crystal & space group & theory & result \\
\hline
Ga3Pt2Sc3 & P-62m, no. 189 & r2SCAN & Fermi-level DOS projected onto Sc 3d orbitals (per eV per Sc atom) 0.69; Fermi-level DOS projected onto Pt 5d orbitals (per eV per Pt atom) 0.15; Fermi-level DOS projected onto Ga 4s orbitals (per eV per Ga atom) 0.035; Fermi-level DOS projected onto Ga 4p orbitals (per eV per Ga atom) 0.40 \\
Pb2HgMg6 & P-62m, no. 189 & r2SCAN & Fermi-level DOS projected onto Hg 5d orbitals (per eV per Hg atom) 0.005; Fermi-level DOS projected onto Pb 6s orbitals (per eV per Pb atom) 0.021; Fermi-level DOS projected onto Pb 6p orbitals (per eV per Pb atom) 0.38 \\
Al3Ga2Ba3 & P63/mmc, no. 194 & r2SCAN & Fermi-level DOS projected onto Ba 5d orbitals (per eV per Ba atom) 0.43; Fermi-level DOS projected onto Ga 4s orbitals (per eV per Ga atom) 0.022; Fermi-level DOS projected onto Ga 4p orbitals (per eV per Ga atom) 0.47; Fermi-level DOS projected onto Al 3p orbitals (per eV per Al atom) 0.30 \\
Nb5Ca3Ba8O24 & I4/mmm, no. 139 & r2SCAN & Fermi-level DOS projected onto Ba 5d orbitals (per eV per Ba atom) 0.026; Fermi-level DOS projected onto Ca 3d orbitals (per eV per Ca atom) 0.019; Fermi-level DOS projected onto Nb 4d orbitals (per eV per Nb atom) 0.005; Fermi-level DOS projected onto O 2p orbitals (per eV per O atom) 0.39 \\
Bi2Nb & I4/mcm, no. 140 & r2SCAN+rVV10 & Fermi-level DOS projected onto Nb 4d orbitals (per eV per Nb atom) 1.29; Fermi-level DOS projected onto Bi 6s orbitals (per eV per Bi atom) 0.073; Fermi-level DOS projected onto Bi 6p orbitals (per eV per Bi atom) 0.26 \\
GaInYLa & P4mm, no. 99 & r2SCAN & Fermi-level DOS projected onto Ga 4p orbitals (per eV per Ga atom) 0.32 \\
LaRuIrGe2 & I-4m2 & r2SCAN & Fermi-level DOS projected onto La 5d orbitals (per eV per La atom) 0.71; Fermi-level DOS projected onto La 4f orbitals (per eV per La atom) 0.084; Fermi-level DOS projected onto Ru 4d orbitals (per eV per Ru atom) 0.53; Fermi-level DOS projected onto Ir 5d orbitals (per eV per Ir atom) 0.30; Fermi-level DOS projected onto Ge 4s orbitals (per eV per Ge atom) 0.029; Fermi-level DOS projected onto Ge 4p orbitals (per eV per Ge atom) 0.21 \\
Pd3Mg & Fm-3m, no. 225 & r2SCAN & Fermi-level DOS projected onto Pd 4d orbitals (per eV per Pd atom) 0.22 \\
Cu2Pt2Ta & C2/m, no. 12 & r2SCAN & Fermi-level DOS projected onto Ta 5d orbitals (per eV per Ta atom) 0.42; Fermi-level DOS projected onto Pt 5d orbitals (per eV per Pt atom) 0.19; Fermi-level DOS projected onto Cu 3d orbitals (per eV per Cu atom) 0.048 \\
Au2AgNb & P4/mmm, no. 123 & r2SCAN & Fermi-level DOS projected onto Nb 4d orbitals (per eV per Nb atom) 1.33; Fermi-level DOS projected onto Ag 4d orbitals (per eV per Ag atom) 0.053; Fermi-level DOS projected onto Au 5d orbitals (per eV per Au atom) 0.16 \\
YbS2Cl2 & P-1 & r2SCAN+rVV10 & Fermi-level DOS projected onto Yb 5d orbitals (per eV per Yb atom) 0.031; Fermi-level DOS projected onto Yb 4f orbitals (per eV per Yb atom) 4.25; Fermi-level DOS projected onto S 3p orbitals (per eV per S atom) 0.27; Fermi-level DOS projected onto Cl 3p orbitals (per eV per Cl atom) 0.036 \\
Tm3Cu4Sn4 & C2/m & r2SCAN & Fermi-level DOS projected onto Tm 5d orbitals (per eV per Tm atom) 0.36; Fermi-level DOS projected onto Cu 3d orbitals (per eV per Cu atom) 0.066; Fermi-level DOS projected onto Sn 5s orbitals (per eV per Sn atom) 0.012; Fermi-level DOS projected onto Sn 5p orbitals (per eV per Sn atom) 0.17 \\
In3Pd12Ge & P4/mmm, no. 123 & r2SCAN & Fermi-level DOS projected onto Pd 4d orbitals (per eV per Pd atom) 0.69; Fermi-level DOS projected onto In 5s orbitals (per eV per In atom) 0.19; Fermi-level DOS projected onto In 5p orbitals (per eV per In atom) 0.17; Fermi-level DOS projected onto Ge 4s orbitals (per eV per Ge atom) 0.060; Fermi-level DOS projected onto Ge 4p orbitals (per eV per Ge atom) 0.19 \\
Ni2YGe2 & P4/nmm, no. 129 & r2SCAN & Fermi-level DOS projected onto Y 4d orbitals (per eV per Y atom) 0.62; Fermi-level DOS projected onto Ni 3d orbitals (per eV per Ni atom) 0.59; Fermi-level DOS projected onto Ge 4s orbitals (per eV per Ge atom) 0.031; Fermi-level DOS projected onto Ge 4p orbitals (per eV per Ge atom) 0.32 \\
cobalt(III) bromide (CoBr3) & C2/m, no. 12 & r2SCAN+U+rVV10 & Fermi-level DOS projected onto Co 3d orbitals (per eV per Co atom) 0.37; Fermi-level DOS projected onto Br 4p orbitals (per eV per Br atom) 0.99 \\
InMg2 & P-1, no. 2 & r2SCAN & Fermi-level DOS projected onto In 5s orbitals (per eV per In atom) 0.093; Fermi-level DOS projected onto In 5p orbitals (per eV per In atom) 0.48 \\
FeMnTaZr & F-43m, no. 216 & r2SCAN & Fermi-level DOS projected onto Zr 4d orbitals (per eV per Zr atom) 0.16; Fermi-level DOS projected onto Ta 5d orbitals (per eV per Ta atom) 0.24; Fermi-level DOS projected onto Mn 3d orbitals (per eV per Mn atom) 0.35; Fermi-level DOS projected onto Fe 3d orbitals (per eV per Fe atom) 0.45 \\
Au2Ag2Ca7 & Imm2, no. 44 & r2SCAN & Fermi-level DOS projected onto Ca 3d orbitals (per eV per Ca atom) 0.54; Fermi-level DOS projected onto Ag 4d orbitals (per eV per Ag atom) 0.026; Fermi-level DOS projected onto Au 5d orbitals (per eV per Au atom) 0.033 \\
GaPt4La2As3 & P-4m2, no. 115 & r2SCAN & Fermi-level DOS projected onto La 5d orbitals (per eV per La atom) 0.38; Fermi-level DOS projected onto La 4f orbitals (per eV per La atom) 0.099; Fermi-level DOS projected onto Pt 5d orbitals (per eV per Pt atom) 0.27; Fermi-level DOS projected onto Ga 4s orbitals (per eV per Ga atom) 0.091; Fermi-level DOS projected onto Ga 4p orbitals (per eV per Ga atom) 0.30; Fermi-level DOS projected onto As 4s orbitals (per eV per As atom) 0.045 \\
LaPdPtIn & P-6m2 & r2SCAN & Fermi-level DOS projected onto La 5d orbitals (per eV per La atom) 0.52; Fermi-level DOS projected onto La 4f orbitals (per eV per La atom) 0.071; Fermi-level DOS projected onto Pd 4d orbitals (per eV per Pd atom) 0.14; Fermi-level DOS projected onto Pt 5d orbitals (per eV per Pt atom) 0.16; Fermi-level DOS projected onto In 5s orbitals (per eV per In atom) 0.047; Fermi-level DOS projected onto In 5p orbitals (per eV per In atom) 0.59 \\
Al5ZnV6 & Immm, no. 71 & r2SCAN & Fermi-level DOS projected onto V 3d orbitals (per eV per V atom) 0.37; Fermi-level DOS projected onto Zn 3d orbitals (per eV per Zn atom) 0.009; Fermi-level DOS projected onto Al 3p orbitals (per eV per Al atom) 0.097 \\
CoYSi3 & Cmmm, no. 65 & r2SCAN & Fermi-level DOS projected onto Y 4d orbitals (per eV per Y atom) 0.56; Fermi-level DOS projected onto Co 3d orbitals (per eV per Co atom) 1.03; Fermi-level DOS projected onto Si 3p orbitals (per eV per Si atom) 0.24 \\
ZnAuMg & Cmcm, no. 63 & r2SCAN & Fermi-level DOS projected onto Au 5d orbitals (per eV per Au atom) 0.039; Fermi-level DOS projected onto Zn 3d orbitals (per eV per Zn atom) 0.006 \\
BiSrSb2 & P4/mmm, no. 123 & r2SCAN+rVV10 & Fermi-level DOS projected onto Sr 4d orbitals (per eV per Sr atom) 0.23; Fermi-level DOS projected onto Bi 6s orbitals (per eV per Bi atom) 0.034; Fermi-level DOS projected onto Bi 6p orbitals (per eV per Bi atom) 0.51; Fermi-level DOS projected onto Sb 5s orbitals (per eV per Sb atom) 0.048; Fermi-level DOS projected onto Sb 5p orbitals (per eV per Sb atom) 0.50 \\
V5MnRu2 & I4/mmm & r2SCAN & Fermi-level DOS projected onto V 3d orbitals (per eV per V atom) 0.60; Fermi-level DOS projected onto Mn 3d orbitals (per eV per Mn atom) 0.42; Fermi-level DOS projected onto Ru 4d orbitals (per eV per Ru atom) 0.34 \\
AuPt2Sc & P4/mmm, no. 123 & r2SCAN & Fermi-level DOS projected onto Sc 3d orbitals (per eV per Sc atom) 0.040; Fermi-level DOS projected onto Pt 5d orbitals (per eV per Pt atom) 0.027; Fermi-level DOS projected onto Au 5d orbitals (per eV per Au atom) 0.018 \\
Ca5Ge2Si & I4/mcm, no. 140 & r2SCAN & Fermi-level DOS projected onto Ca 3d orbitals (per eV per Ca atom) 0.14; Fermi-level DOS projected onto Ge 4s orbitals (per eV per Ge atom) 0.001; Fermi-level DOS projected onto Ge 4p orbitals (per eV per Ge atom) 0.34; Fermi-level DOS projected onto Si 3p orbitals (per eV per Si atom) 0.24 \\
SnY2Te & P4/mmm, no. 123 & r2SCAN+rVV10 & Fermi-level DOS projected onto Y 4d orbitals (per eV per Y atom) 0.30; Fermi-level DOS projected onto Sn 5s orbitals (per eV per Sn atom) 0.004; Fermi-level DOS projected onto Sn 5p orbitals (per eV per Sn atom) 0.30; Fermi-level DOS projected onto Te 5s orbitals (per eV per Te atom) 0.001; Fermi-level DOS projected onto Te 5p orbitals (per eV per Te atom) 0.036 \\
CuRhLaSi2 & I-4m2, no. 119 & r2SCAN & Fermi-level DOS projected onto La 5d orbitals (per eV per La atom) 0.74; Fermi-level DOS projected onto La 4f orbitals (per eV per La atom) 0.082; Fermi-level DOS projected onto Rh 4d orbitals (per eV per Rh atom) 1.07; Fermi-level DOS projected onto Cu 3d orbitals (per eV per Cu atom) 0.21; Fermi-level DOS projected onto Si 3p orbitals (per eV per Si atom) 0.42 \\
Ti4C & R-3m, no. 166 & r2SCAN & Fermi-level DOS projected onto Ti 3d orbitals (per eV per Ti atom) 0.92; Fermi-level DOS projected onto C 2p orbitals (per eV per C atom) 0.069 \\
NaTa2Te4 & C2/m & r2SCAN+rVV10 & Fermi-level DOS projected onto Ta 5d orbitals (per eV per Ta atom) 0.83; Fermi-level DOS projected onto Te 5s orbitals (per eV per Te atom) 0.006; Fermi-level DOS projected onto Te 5p orbitals (per eV per Te atom) 0.21 \\
AlYGe2 & I4/mmm, no. 139 & r2SCAN & Fermi-level DOS projected onto Y 4d orbitals (per eV per Y atom) 0.34; Fermi-level DOS projected onto Al 3p orbitals (per eV per Al atom) 0.082; Fermi-level DOS projected onto Ge 4s orbitals (per eV per Ge atom) 0.036; Fermi-level DOS projected onto Ge 4p orbitals (per eV per Ge atom) 0.17 \\